Simulation summary

| Formula | Symmetry | Theory | Result |
|---|---|---|---|
| LiCe2GaS5 | Cmc21 | r²SCAN shifted to the HSE06 gap | refractive index at long wavelengths 2.40; electronic permittivity 5.77; refractive index at 589 nm 2.55; birefringence at long wavelengths 0.093; birefringence at 589 nm 0.194; onset of direct absorption at 1 per μm 2.29 eV |
| TlSrCeCl6 | No. 163 | r²SCAN+U shifted to the HSE06 gap | refractive index at long wavelengths 1.61; electronic permittivity 2.60; refractive index at 589 nm 1.63; birefringence at long wavelengths 0.024; birefringence at 589 nm 0.025; Abbe number 53 |
| CaMn2F10 | C2 | r²SCAN+U shifted to the HSE06 gap | refractive index at long wavelengths 1.58; electronic permittivity 2.48; refractive index at 589 nm 1.60; birefringence at long wavelengths 0.100; birefringence at 589 nm 0.105; Abbe number 30 |
| NaOs2Br8 | No. 2 | r²SCAN+rVV10 shifted to the HSE06 gap | refractive index at long wavelengths 2.77; electronic permittivity 7.66; refractive index at 589 nm 2.55; birefringence at long wavelengths 0.305; birefringence at 589 nm 0.433; onset of direct absorption at 1 per μm 0.95 eV |
| La2InAlO6 | P21/c | r²SCAN shifted to the HSE06 gap | refractive index at long wavelengths 2.02; electronic permittivity 4.08; refractive index at 589 nm 2.06; birefringence at long wavelengths 0.027; birefringence at 589 nm 0.028; Abbe number 42 |
| BaAgScF6 | No. 163 | r²SCAN shifted to the HSE06 gap | refractive index at long wavelengths 1.49; electronic permittivity 2.22; refractive index at 589 nm 1.50; birefringence at long wavelengths 0.010; birefringence at 589 nm 0.011; Abbe number 73 |
| C5H4Cl2N2O | No. 33 | r²SCAN+rVV10 shifted to the HSE06 gap | refractive index at long wavelengths 1.75; electronic permittivity 3.08; refractive index at 589 nm 1.79; birefringence at long wavelengths 0.243; birefringence at 589 nm 0.264; Abbe number 29 |
| BiZnO3 | No. 2 | r²SCAN shifted to the HSE06 gap | refractive index at long wavelengths 2.43; electronic permittivity 5.89; refractive index at 589 nm 2.79; birefringence at long wavelengths 0.160; birefringence at 589 nm 0.342; onset of direct absorption at 1 per μm 2.31 eV |
| C38H28N2O8 | No. 2 | r²SCAN+rVV10 shifted to the HSE06 gap | refractive index at long wavelengths 1.79; electronic permittivity 3.20; refractive index at 589 nm 1.85; birefringence at long wavelengths 0.208; birefringence at 589 nm 0.237; Abbe number 19 |
| Mg2CoWO6 | R3 | r²SCAN+U shifted to the HSE06 gap | refractive index at long wavelengths 2.11; electronic permittivity 4.44; refractive index at 589 nm 2.19; birefringence at long wavelengths 0.026; birefringence at 589 nm 0.027; Abbe number 18 |
| Sr2NdPaS6 | P21/c | r²SCAN+rVV10 shifted to the HSE06 gap | refractive index at long wavelengths 2.36; electronic permittivity 5.56; refractive index at 589 nm 2.50; birefringence at long wavelengths 0.029; birefringence at 589 nm 0.035; Abbe number 11 |
| K2AgPu2S6 | C2/m | r²SCAN+rVV10 shifted to the HSE06 gap | refractive index at long wavelengths 3.24; electronic permittivity 10.5; refractive index at 589 nm 2.13; birefringence at long wavelengths 1.830; birefringence at 589 nm 0.424; onset of direct absorption at 1 per μm 0.80 eV |
| SrB2Se4 | No. 148 | r²SCAN+rVV10 shifted to the HSE06 gap | refractive index at long wavelengths 2.28; electronic permittivity 5.21; refractive index at 589 nm 2.43; birefringence at long wavelengths 0.452; birefringence at 589 nm 0.552; Abbe number 10 |
| K4BeBi2 | No. 166 | r²SCAN shifted to the HSE06 gap + spin-orbit coupling | refractive index at long wavelengths 2.45; electronic permittivity 6.02; refractive index at 589 nm 2.91; birefringence at long wavelengths 0.519; birefringence at 589 nm 0.731; onset of direct absorption at 1 per μm 1.49 eV |
| SiH | P-3m1 | r²SCAN+rVV10 shifted to the HSE06 gap | refractive index at long wavelengths 2.39; electronic permittivity 5.73; refractive index at 589 nm 2.60; birefringence at long wavelengths 0.606; birefringence at 589 nm 0.810; Abbe number 8.4 |
| BaPbBe2F8 | No. 12 | r²SCAN shifted to the HSE06 gap | refractive index at long wavelengths 1.52; electronic permittivity 2.31; refractive index at 589 nm 1.53; birefringence at long wavelengths 0.027; birefringence at 589 nm 0.027; Abbe number 61 |
| Cr3H9S2O15 | No. 1 | r²SCAN+U+rVV10 shifted to the HSE06 gap | refractive index at long wavelengths 1.73; electronic permittivity 2.99; refractive index at 589 nm 1.75; birefringence at long wavelengths 0.029; birefringence at 589 nm 0.032; Abbe number 50 |
| C2H7O2N3 | P-1 | r²SCAN+rVV10 shifted to the HSE06 gap | refractive index at long wavelengths 1.69; electronic permittivity 2.84; refractive index at 589 nm 1.71; birefringence at long wavelengths 0.279; birefringence at 589 nm 0.313; Abbe number 36 |
| Rb2NbBr2Cl4 | No. 139 | r²SCAN+rVV10 shifted to the HSE06 gap | refractive index at long wavelengths 1.94; electronic permittivity 3.75; refractive index at 589 nm 1.70; birefringence at long wavelengths 0.085; birefringence at 589 nm 0.180; onset of direct absorption at 1 per μm 1.67 eV |
| Cs3BiBr6 | P42/m | r²SCAN shifted to the HSE06 gap + spin-orbit coupling | refractive index at long wavelengths 1.96; electronic permittivity 3.82; refractive index at 589 nm 2.06; birefringence at long wavelengths 0.012; birefringence at 589 nm 0.012; Abbe number 11 |
| AsF5 (arsenic(V) fluoride) | No. 87 | r²SCAN+rVV10 shifted to the HSE06 gap | refractive index at long wavelengths 1.47; electronic permittivity 2.16; refractive index at 589 nm 1.48; birefringence at long wavelengths 0.013; birefringence at 589 nm 0.013; Abbe number 81 |
| Li3Y2BiSe6 | No. 12 | r²SCAN shifted to the HSE06 gap | refractive index at long wavelengths 2.69; electronic permittivity 7.23; refractive index at 589 nm 2.93; birefringence at long wavelengths 0.106; birefringence at 589 nm 0.142; Abbe number 9.0 |
| CdSb2 | Pna21 | r²SCAN+rVV10 shifted to the HSE06 gap | refractive index at long wavelengths 3.41; electronic permittivity 11.7; refractive index at 589 nm 4.60; birefringence at long wavelengths 0.072; birefringence at 589 nm 0.473; onset of direct absorption at 1 per μm 1.35 eV |
| Tl5I3Br2 | No. 12 | r²SCAN shifted to the HSE06 gap + spin-orbit coupling | refractive index at long wavelengths 2.41; electronic permittivity 5.79; refractive index at 589 nm 2.68; birefringence at long wavelengths 0.022; birefringence at 589 nm 0.032; onset of direct absorption at 1 per μm 2.35 eV |